Simulation summary

We ran LDA on InAuRb2Br4 [P2/m, no. 10] (remark: doubtful: it includes the strain energy of another functional's geometry) and found that its energy of formation is -1.11 eV per atom.
When Au3CaB [P4mm, no. 99] is calculated with PBEsol, the energy of formation is -0.33 eV per atom.
We ran PET-OMat-S (machine-learned potential) on Hf2VW [Fm-3m] and found that its energy of formation is 0.14 eV per atom.
We ran r2SCAN on Rb3TaTe2Po2 [Fmm2] and found that its energy of formation is -0.86 eV per atom.
We ran RPA@r2SCAN on Cu3Ge [I4/mmm, no. 139] and found that its energy of formation is 0.00 eV per atom.
We ran PBEsol on Al2In4As3Sb3 [P3m1, no. 156] and found that its energy of formation is -0.13 eV per atom.
We ran HSE06 on GaLa2Si2 [Immm, no. 71] (remark: doubtful: it includes the strain energy of another functional's geometry) and found that its energy of formation is -0.71 eV per atom.
We ran r2SCAN on AuRbSeTe2 [C2/c, no. 15] and found that its energy of formation is -0.50 eV per atom.